Calculations on V_In in GaInZnO$_{4}$ (No. 160) (ordered model, q = -3, n$_{def}$ = 1×10²⁰ cm⁻³, T = 300 K, BTE-RTA without phonon-carrier scattering) with HSE06 (partly with r²SCAN force constants) + T-matrix and Boltzmann transport (remark: the same calculation in r2SCAN missed its lab check on dopants that give free carriers; the defect's scattering is probably a little low; the real, disordered material conducts heat much less well; a lower structure may have been missed; this charge state may not be the stable one) yield a phonon MFP Λ at κ$_{cum}$/κ$_{L}$ = 50% of 180 nm.